Computed values

At the DFT (LDA) level, GeGaSbTe4 [I-4m2] (remark: doubtful) shows a density of states within about 0.2 eV of the Fermi level of 0.376 states/eV per atom.
At the DFT (PBEsol) level, L12 Pt<sub>3</sub>Ti (remark: doubtful) shows a density of states within about 0.2 eV of the Fermi level of 0.367 states/eV per atom.
According to optB88-vdW, N<sub>2</sub>NbTa [P-6m2, #187] has a density of states within about 0.2 eV of the Fermi level of 0.074 states/eV per atom.
According to DFT (PBE), GeSiTiZr [Pm, #6] has a density of states within about 0.2 eV of the Fermi level of 0.270 states/eV per atom.
At the DFT (PBEsol) level, CoCu3Al3 [Imm2] shows a density of states within about 0.2 eV of the Fermi level of 0.392 states/eV per atom.
According to DFT (PBE), C<sub>4</sub>Nb<sub>3</sub>Ta [Pm, #6] (on the lattice of TaNb3N4) has a density of states within about 0.2 eV of the Fermi level of 0.584 states/eV per atom.
At the WC level, thorium monosilicide [P6<sub>3</sub>/mmc, #194] (started as NiAs type) shows a density of states within about 0.2 eV of the Fermi level of 0.862 states/eV per atom and a mean Fermi velocity of 3.622 10⁵ m/s.
According to BLYP, Al<sub>2</sub>CuRh [P4mm, #99] (-1% biaxial strain in the (001) plane) has a density of states within about 0.2 eV of the Fermi level of 0.445 states/eV per atom, a mean Fermi velocity of 4.916 10⁵ m/s, an energy relative to the unstrained cell of 1.740 meV/atom and a mean in-plane stress, positive in tension of -1.811 GPa.
According to optB88-vdW, C<sub>2</sub>SiW [P6<sub>3</sub>mc, #186] (+1.5% uniaxial strain along [11-20]) has a density of states within about 0.2 eV of the Fermi level of 0.348 states/eV per atom.
According to DFT (PBEsol), erbium tantalate [I-4m2, #119] has a density of states within about 0.2 eV of the Fermi level of 1.071 states/eV per atom, a spin polarisation near the Fermi level of -100 % and a largest spin moment on one atom of 2.859 μB.
At the GFN1-xTB (tight binding) level, 3R-niobium disulfide (remark: doubtful: it relaxed to a cell whose proportions differ from the given one's by over 8%) shows a density of states within about 0.2 eV of the Fermi level of 1.406 states/eV per atom, a mean Fermi velocity of 1.155 10⁵ m/s, an elastic constant C11 of 105.7 GPa, an elastic constant C12 of 40.15 GPa, an elastic constant C13 of 22.86 GPa and an elastic constant C33 of 159.0 GPa.
According to DFT (PBE), NiPtV [Imm2, #44] (-2% uniaxial strain along [100]) has a density of states within about 0.2 eV of the Fermi level of 0.745 states/eV per atom, a mean Fermi velocity of 3.928 10⁵ m/s, an energy relative to the unstrained cell of 5.065 meV/atom and a uniaxial stress, positive in tension of -6.834 GPa.